Calculated properties

With vdW-DF, we obtain for rhombohedral CoGe₁₃Mg₁₄O₄₂ (R3, no. 146) a largest spin moment on one atom of 0.821 μB. With r2SCAN+SOC, we obtain for Bi on the Sn site in rhombohedral Au₃In₃Sn (R3̄, no. 148) (site fraction 1/4) a density of states within about 0.4 eV of the Fermi level of 0.380 states/eV per atom. With r²SCAN, we obtain for a neutral Na vacancy (site 1 of 2) in triclinic MoNaO₂ (P1̄, no. 2) (32-atom simulation cell, with respect to the elemental phases) a defect formation energy of 1.06 eV. With GGA-PBEsol, we obtain for the monoclinic Bi₃PS₃ (010) surface (P2₁/m, no. 11) (6.1 Å thick film) a work function of 4.68 eV. Calculations on the (11-20) surface of TaWC2 (P-6m2) (7.4 Å film) with r²SCAN yield a density of states within about 0.2 eV of the Fermi level of 0.497 states/eV per atom. With GGA-PBEsol, we obtain for a neutral Co vacancy (site 2 of 5) in tetragonal Co₁₄FeGe (P4/mmm, no. 123) (32-atom simulation cell, with respect to the elemental phases) a defect formation energy of 2.05 eV. With r²SCAN, we obtain for Al substituting for In (site 2 of 3) in Ag2In5 (I4/mmm) (1 in 25) a substitution energy of 0.34 eV. With GGA-PBEsol, we obtain for Mg2Au4Sn (C2/m) a lattice constant a of 8.478 Å, a lattice constant b of 4.473 Å and a lattice constant c of 14.00 Å. Calculations on the orthorhombic Al₂Ni₃ (100) surface (Fdd2, no. 43) (8.4 Å thick film) with r2SCAN+rVV10 yield a calculated band gap of 0.00 eV. With r2SCAN+D3(BJ)-ATM, we obtain for Y substituting for Ti in delta′-Ti2N (I41/amd) (1 in 20) a substitution energy of 1.55 eV. Calculations on a neutral Sc vacancy (next to 3 As and 3 Te) in rhombohedral As₃SSc₈Te₄ (R3̄m, no. 166) (32-atom simulation cell, with respect to the elemental phases) with r2SCAN+SOC (remark: doubtful: it includes the strain energy of another functional's geometry) yield a defect formation energy of 2.09 eV. Calculations on As on the Si site (site 6 of 6) in triclinic P₂PdSi₃ (P1, no. 1) (site fraction 1/18) with r²SCAN yield a lattice constant a of 4.866 Å, a lattice constant b of 5.563 Å, a lattice constant c of 8.108 Å, a mean distance from the doped site to its 4 nearest neighbours of 2.377 Å and a change in volume per atom of 0.951 %. Calculations on the orthorhombic Rh₃W (001) surface (Pmmn, no. 59) (4.7 Å thick film) with HSE yield a work function of 5.06 eV. Calculations on the monoclinic Au₅Ta (110) surface (C2/m, no. 12) (5.6 Å thick film) with GGA-PBEsol (remark: doubtful: this method may have relaxed the cell to another structure than the given one) yield a surface energy of 1.41 J/m². With GGA-PBEsol, we obtain for the tetragonal Al₃Co₂Ru (110) surface (P4/mmm, no. 123) (8.2 Å thick film) a surface energy of 2.47 J/m². Calculations on the monoclinic Cu₂La₃Zn₇ (100) surface (C2/m, no. 12) (4.4 Å thick film) with MACE-MPA-0 (machine-learned potential) yield a surface energy of 0.90 J/m².